Calculated properties

Calculations on the gas-phase dissociative electron attachment e⁻ + MoO(NMe2) → Mo(NMe2) + O⁻ with B2GP-PLYP-D3(BJ)//ωB97X-D3(BJ) (remark: not checked against measurements) yield a thermodynamic energy threshold E_thr at 0 K of 5.53 eV.
Calculations on the gas-phase dissociative electron attachment e⁻ + ZrCl2I → ZrCl2 + I⁻ with B2GP-PLYP-D3(BJ)//ωB97X-D3(BJ) (remark: not checked against measurements) yield a thermodynamic energy threshold E_thr at 0 K of 0.99 eV.
Calculations on the gas-phase ion-pair formation e⁻ + TiCl3(OSiMe3) → TiCl2(OSiMe3)⁺ (rearranged) + Cl⁻ + e⁻ with ωB97M-V//ωB97X-D3(BJ) (remark: not checked against measurements) yield a thermodynamic energy threshold E_thr at 0 K of 7.96 eV.
With r²SCAN-D4//ωB97X-D3(BJ), we obtain for the gas-phase EI fragmentation SnF2Br2 + e⁻ → [SnF2Br]⁺ + Br + 2e⁻ (remark: not checked against measurements) a thermodynamic energy threshold E_thr at 0 K of 12.35 eV.
With B2GP-PLYP-D3(BJ)//ωB97X-D3(BJ), we obtain for the gas-phase dissociative ionization e⁻ + Ta(NtBu)(NMe2) → Ta(NtBu)⁺ + NMe2 + 2 e⁻ (remark: not checked against measurements; a ground state's spin is unsure) a thermodynamic energy threshold E_thr at 0 K of 10.63 eV.
With PBE0-D3(BJ)//ωB97X-D3(BJ), we obtain for the dissociative (e,2e) reaction of gas-phase Rh(O2CH)3 leading to neutral Rh(O2CH)2 and structurally rearranged O2CH⁺ (remark: not checked against measurements) a thermodynamic energy threshold E_thr at 0 K of 10.49 eV.
Calculations on the gas-phase dissociative electron attachment e⁻ + Ru(EtCp)Et(CO) → Ru(EtCp)(CO)⁻ + C2H5 with ωB97M-V//ωB97X-D3(BJ) (remark: not checked against measurements) yield a thermodynamic energy threshold E_thr at 0 K of 1.88 eV.
With ωB97M-V//ωB97X-D3(BJ), we obtain for the electron-induced heterolysis HCOOH → HCO⁺ + OH⁻ in the gas phase (parent molecule: formic acid) (remark: not checked against measurements) a thermodynamic energy threshold E_thr at 0 K of 11.13 eV.
With r²SCAN-D4//ωB97X-D3(BJ), we obtain for the ionizing collision of an electron with a free BHBr2 molecule producing BHBr + Br⁺ + 2e (remark: not checked against measurements) a thermodynamic energy threshold E_thr at 0 K of 16.13 eV.
With r²SCAN-D4//ωB97X-D3(BJ), we obtain for the gas-phase ion-pair formation e⁻ + RhCp(NMe3) → Rh(NMe3)⁺ + Cp⁻ + e⁻ (remark: not checked against measurements; a ground state's spin is unsure) a thermodynamic energy threshold E_thr at 0 K of 7.52 eV.
Calculations on the gas-phase dissociative electron attachment e⁻ + SnCl2(NMe3) → SnCl(NMe3)⁻ (as loosely held pieces) + Cl with r²SCAN-D4//ωB97X-D3(BJ) (remark: not checked against measurements) yield a thermodynamic energy threshold E_thr at 0 K of 3.47 eV.
With r²SCAN-D4//ωB97X-D3(BJ), we obtain for the gas-phase ion-pair formation e⁻ + InMe2(CH2Ph) → InMe2⁺ + CH2Ph⁻ + e⁻ (remark: not checked against measurements) a thermodynamic energy threshold E_thr at 0 K of 7.07 eV.
With r²SCAN-D4//ωB97X-D3(BJ), we obtain for the gas-phase ion-pair formation e⁻ + 4-ClC6H4NH2 → C6H4Cl⁺ (SMILES Clc1cc[c]cc1) + NH2⁻ + e⁻ (parent molecule: 4-chloroaniline) (remark: not checked against measurements) a thermodynamic energy threshold E_thr at 0 K of 12.20 eV.
With r²SCAN-D4//ωB97X-D3(BJ), we obtain for the ionizing collision of an electron with a free H2CS molecule producing CH2 + S⁺ + 2e (remark: not checked against measurements) a thermodynamic energy threshold E_thr at 0 K of 15.70 eV.
Calculations on the gas-phase EI fragmentation AlHFCl + e⁻ → [AlHF]⁺ + Cl + 2e⁻ with PBE0-D3(BJ)//ωB97X-D3(BJ) (remark: not checked against measurements) yield a thermodynamic energy threshold E_thr at 0 K of 12.82 eV.
Calculations on the electron-induced heterolysis Hf(OH)2 → Hf(OH)⁺ + OH⁻ in the gas phase with r²SCAN-D4//ωB97X-D3(BJ) (remark: not checked against measurements) yield a thermodynamic energy threshold E_thr at 0 K of 10.12 eV.
Calculations on the electron-induced heterolytic cleavage CF2Cl → CFCl⁺ + F⁻ in the gas phase with CCSD(T)//ωB97X-D3(BJ) (remark: not checked against measurements) yield a thermodynamic energy threshold E_thr at 0 K of 10.71 eV.
With ωB97M-V//ωB97X-D3(BJ), we obtain for the gas-phase ion-pair formation e⁻ + Ti(C5Me5)(OMe)3 → Ti(OMe)3⁺ + C5Me5⁻ + e⁻ (remark: not checked against measurements) a thermodynamic energy threshold E_thr at 0 K of 8.36 eV.
With ωB97M-V//ωB97X-D3(BJ), we obtain for the gas-phase ion-pair formation e⁻ + CrO2Me2 → CrO2Me⁻ + CH3⁺ + e⁻ (remark: not checked against measurements; unsure, as CCSD(T) disagrees) a thermodynamic energy threshold E_thr at 0 K of 9.01 eV.
Calculations on the gas-phase ion-pair formation e⁻ + WOCl4 → WOCl3⁺ + Cl⁻ + e⁻ with PBE0-D3(BJ)//ωB97X-D3(BJ) (remark: not checked against measurements) yield a thermodynamic energy threshold E_thr at 0 K of 7.41 eV.
Calculations on the gas-phase dissociative ionization e⁻ + Mo(NMe2)4 → Mo(NMe2)3 + NMe2⁺ + 2 e⁻ with B2GP-PLYP-D3(BJ)//ωB97X-D3(BJ) (remark: not checked against measurements; a ground state's spin is unsure; the ion is taken intact, though it has a lower isomer) yield a thermodynamic energy threshold E_thr at 0 K of 11.96 eV.
Calculations on the gas-phase dissociative electron attachment e⁻ + MoO2F2 → MoOF2⁻ + O with r²SCAN-D4//ωB97X-D3(BJ) (remark: not checked against measurements) yield a thermodynamic energy threshold E_thr at 0 K of 5.16 eV.
Calculations on the gas-phase dissociative ionization e⁻ + InBr3(NHMe2) → InBr2(NHMe2) + Br⁺ + 2 e⁻ with PBE0-D3(BJ)//ωB97X-D3(BJ) (remark: not checked against measurements) yield a thermodynamic energy threshold E_thr at 0 K of 15.23 eV.
With ωB97M-V//ωB97X-D3(BJ), we obtain for dissociative electron attachment to gas-phase NO2 yielding NO⁻ + O (remark: not checked against measurements) a thermodynamic energy threshold E_thr at 0 K of 2.99 eV.